Ag3CuF8 (R-3m), Cd substituting for Cu, 1 in 4 by r²SCAN+rVV10 -> net spin magnetisation per cell 3 μ_B, maximum site-projected spin moment 1.077 μ_B
Cu7Al (No. 166), (11-20) face, 6.4 Å film by EAM (force field) -> surface energy 1.64 J/m^2
Sc5Pd4Al (No. 123), (110) face, 4.6 Å film by HSE06 -> work function φ 3.43 eV
Ta6Zn7 (R-3m), (10-11) surface, 4.3 Å film by HISS (remark: doubtful: it includes the strain energy of another functional's geometry) -> surface energy 2.58 J/m^2